DFT results

At the RPBE//rev-vdW-DF2 level, the reaction N2H4* → 2 NH2* on Rh(111) precovered with 1.3 hfac per nm² (1.57 nm² cell, hfac: hexafluoroacetylacetonate) shows a reaction barrier measured from the adsorbed reactant of 0.60 eV and a reverse activation energy relative to the separately adsorbed products of 1.55 eV.
At the RPBE//rev-vdW-DF2 level, the dissociation of adsorbed HCOOH into adsorbed HCOO and H on Ir(111) at an EtCp precoverage of 1.2 nm⁻² (1.61 nm² cell) (remark: the reactant is unbound in this method, so this means little) shows a reaction barrier measured from the adsorbed reactant of 0.19 eV.
At the rev-vdW-DF2 level, the reaction HCOOH* → COOH* + H* on Mo(110) precovered with 2.7 CH2CHCH2 per nm² (1.12 nm² cell) (remark: this method missed its lab check on clean surfaces' barriers; the barrier may be far too high, as the path may not begin at the reactant's lowest pose) shows a reaction barrier measured from the adsorbed reactant of 0.38 eV.
According to r2SCAN+rVV10//rev-vdW-DF2, bond scission in cyclo[C(C(CH)(CH₃))CHCHC(CH₃)(O)CHCH]* that forms cyclo[C(C(CH)(CH₃))CCHC(CH₃)(O)CHCH]* and an adatom of H on Ru(10-11) (remark: the same calculation in rev-vdW-DF2 missed its lab check) has a reaction barrier measured from the adsorbed reactant of 0.39 eV.
At the r2SCAN+rVV10//rev-vdW-DF2 level, the reaction Hf(N(CH3)2)2(NH2)(Cp)* → Hf(HN(CH3)2)(N(CH3)2)Cp(NH)* on Hf/N-terminated HfN(100) (remark: the same calculation in rev-vdW-DF2 missed its lab check; a much lower path may exist) shows a reaction barrier measured from the adsorbed reactant of 1.85 eV.
According to optB88-vdW//rev-vdW-DF2, the dissociation of Al(N(CH₃)₂)F₂* into AlF₂* and N(CH₃)₂* on Al-terminated NiAl(100) (remark: the same calculation in rev-vdW-DF2 missed its lab check) has a reaction barrier measured from the adsorbed reactant of 0.86 eV and a transition-state energy relative to the gas-phase reactant of -2.31 eV.